Calculated properties

We ran DFT-r2SCAN on NaCa2Al2(PO4)2(OH)F4·2H2O (space group P21/m) and found that its average net Bader charge per F atom is -0.88 e.

We ran DFT-r2SCAN on YZrRh2 (space group P4/mmm) and found that its average net Bader charge per Y atom is 1.60 e, its average net Bader charge per Zr atom is 1.64 e and its average net Bader charge per Rh atom is -1.62 e.

When ScMnCu4 intermetallic (space group #216) is calculated with DFT-r2SCAN, the average net Bader charge per Sc atom is 1.57 e, the average net Bader charge per Mn atom is 0.46 e and the average net Bader charge per Cu atom is -0.51 e.

When CaSnTeO6 (space group #163) is calculated with DFT-r2SCAN, the average net Bader charge per Ca atom is 1.69 e, the average net Bader charge per Sn atom is 2.57 e, the average net Bader charge per Te atom is 3.42 e and the average net Bader charge per O atom is -1.28 e.

When Y2CuZn3 intermetallic (space group #25) is calculated with DFT-r2SCAN, the average net Bader charge per Y atom is 1.66 e, the average net Bader charge per Cu atom is -0.93 e and the average net Bader charge per Zn atom is -0.79 e.

When scandium nickel phosphide (ScNiP) (space group #62) is calculated with DFT-r2SCAN, the average net Bader charge per Sc atom is 1.57 e, the average net Bader charge per Ni atom is -0.21 e and the average net Bader charge per P atom is -1.36 e.

When Sr5Zn2Sn (space group I4/mcm) is calculated with DFT-r2SCAN, the average net Bader charge per Sr atom is 1.19 e, the average net Bader charge per Zn atom is -1.59 e and the average net Bader charge per Sn atom is -2.71 e.

We ran DFT-r2SCAN on palladium thallium phosphide (Pd5TlP) (space group #123) and found that its average net Bader charge per Pd atom is -0.10 e, its average net Bader charge per Tl atom is 0.43 e and its average net Bader charge per P atom is 0.05 e.

When CrGeVO6 (space group #102) is calculated with r²SCAN+U, the average net Bader charge per Cr atom is 1.94 e, the average net Bader charge per Ge atom is 2.58 e, the average net Bader charge per V atom is 2.42 e and the average net Bader charge per O atom is -1.16 e.

We ran r²SCAN+rVV10 on Ba2P7I (space group #11) and found that its average net Bader charge per Ba atom is 1.46 e, its average net Bader charge per P atom is -0.31 e and its average net Bader charge per I atom is -0.72 e.

We ran DFT-r2SCAN on lanthanum yttrium oxide (La5Y3O12) (space group #24) and found that its average net Bader charge per La atom is 2.09 e, its average net Bader charge per Y atom is 2.22 e and its average net Bader charge per O atom is -1.43 e.

When zirconium palladium nitride (Zr6PdN) (space group #2) is calculated with DFT-r2SCAN, the average net Bader charge per Zr atom is 0.67 e, the average net Bader charge per Pd atom is -2.09 e and the average net Bader charge per N atom is -1.96 e.

When Pd5Au6In intermetallic (space group #65) is calculated with DFT-r2SCAN, the average net Bader charge per Pd atom is 0.01 e, the average net Bader charge per Au atom is -0.18 e and the average net Bader charge per In atom is 0.99 e.

When vanadium manganese silicide (V6MnSi) (space group #200) is calculated with DFT-r2SCAN, the average net Bader charge per V atom is 0.43 e, the average net Bader charge per Mn atom is -1.11 e and the average net Bader charge per Si atom is -1.48 e.

We ran r²SCAN+rVV10 on gadolinium iodide (Gd2I5) (space group #11) and found that its average net Bader charge per Gd atom is 1.66 e and its average net Bader charge per I atom is -0.67 e.

When Li3ScCd4 intermetallic (space group #123) is calculated with DFT-r2SCAN, the average net Bader charge per Li atom is 0.85 e, the average net Bader charge per Sc atom is 1.34 e and the average net Bader charge per Cd atom is -0.97 e.

We ran DFT-r2SCAN on lanthanum zinc silicide (La2ZnSi) (space group #11) and found that its average net Bader charge per La atom is 1.21 e, its average net Bader charge per Zn atom is -0.92 e and its average net Bader charge per Si atom is -1.51 e.

When CuAu4Zn2Al intermetallic (space group #166) is calculated with DFT-r2SCAN, the average net Bader charge per Cu atom is 0.34 e, the average net Bader charge per Au atom is -0.88 e, the average net Bader charge per Zn atom is 0.64 e and the average net Bader charge per Al atom is 1.93 e.

When C8H12Cl4N4Sn (space group P21/c) is calculated with r²SCAN+rVV10, the average net Bader charge per Sn atom is 1.93 e, the average net Bader charge per C atom is 0.41 e, the average net Bader charge per N atom is -1.32 e, the average net Bader charge per H atom is 0.15 e and the average net Bader charge per Cl atom is -0.44 e.

When BaCrSeO6 (space group #5) is calculated with DFT-r2SCAN, the average net Bader charge per Ba atom is 1.71 e, the average net Bader charge per Cr atom is 2.06 e, the average net Bader charge per Se atom is 2.86 e and the average net Bader charge per O atom is -1.10 e.

We ran DFT-r2SCAN on ordered HfNiSn0.5Ge0.5 (space group #6) and found that its average net Bader charge per Hf atom is 1.64 e, its average net Bader charge per Ni atom is -1.10 e, its average net Bader charge per Sn atom is -0.39 e and its average net Bader charge per Ge atom is -0.67 e.

We ran DFT-r2SCAN on Sc2Mg3Ag2Au intermetallic (space group #115) and found that its average net Bader charge per Sc atom is 1.46 e, its average net Bader charge per Mg atom is 1.22 e, its average net Bader charge per Ag atom is -2.29 e and its average net Bader charge per Au atom is -2.02 e.

We ran DFT-r2SCAN on BaSrMgSn intermetallic (space group #216) and found that its average net Bader charge per Ba atom is 1.04 e, its average net Bader charge per Sr atom is 1.27 e, its average net Bader charge per Mg atom is -0.36 e and its average net Bader charge per Sn atom is -1.95 e.

When rubidium sodium copper fluoride (Rb4NaCu3F12) (space group #139) is calculated with DFT-r2SCAN, the average net Bader charge per Rb atom is 0.90 e, the average net Bader charge per Na atom is 0.91 e, the average net Bader charge per Cu atom is 1.53 e and the average net Bader charge per F atom is -0.76 e.